Computed values

With DD-RSH-CAM, we obtain for N on the S site in In2CuPS2 (#119) (remark: further charges may be stable) a transition level above valence band (0/-1) of 1.30 eV and a transition level below conduction band (0/-1) of 0.06 eV. With HSE06, we obtain for Ni on the Al site in AlAg2BS4 (#82) a transition level above valence band (0/-1) of 0.56 eV, a transition level below conduction band (0/-1) of 2.67 eV, a transition level above valence band (-1/-2) of 2.59 eV and a transition level below conduction band (-1/-2) of 0.64 eV. Calculations on Zr on Y's site in YAG (Y3Al5O12) (Ia-3d) with HSE06 yield a transition level above valence band (+1/0) of 4.95 eV, a transition level below conduction band (+1/0) of 1.35 eV, a transition level above valence band (0/-1) of 6.25 eV and a transition level below conduction band (0/-1) of 0.05 eV. With HSE06, we obtain for an interstitial H atom in kotoite (magnesium orthoborate) a transition level above valence band (+1/-1) of 4.51 eV and a transition level below conduction band (+1/-1) of 2.76 eV. With HSE06, we obtain for a H-site vacancy in Na2LiN3H6 (#84) (Wyckoff position 8k (0.24, 0.31, 0.43)) a transition level above valence band (0/-1) of 2.23 eV and a transition level below conduction band (0/-1) of 1.76 eV. With HSE06, we obtain for Al on the Zn site in chalcopyrite zinc tin nitride (#122) a transition level above valence band (+1/0) of 1.17 eV and a transition level below conduction band (+1/0) of 0.00 eV. With r2SCAN+rVV10 with HSE06 band edges, we obtain for Pr on the Ag site in SnZnCuAgSe4 (#82) (remark: further charges may be stable; 4f levels left out) a transition level above valence band (+2/+1) of 0.54 eV, a transition level below conduction band (+2/+1) of 0.24 eV, a transition level above valence band (+1/0) of 0.56 eV and a transition level below conduction band (+1/0) of 0.23 eV. With HSE06, we obtain for a H-site vacancy in ZnRb2H4 (#62) (Wyckoff 4c, x = 0.46, y = 0.25, z = 0.59) a transition level above valence band (+1/0) of 3.10 eV, a transition level below conduction band (+1/0) of 2.09 eV, a transition level above valence band (0/-1) of 4.15 eV and a transition level below conduction band (0/-1) of 1.04 eV.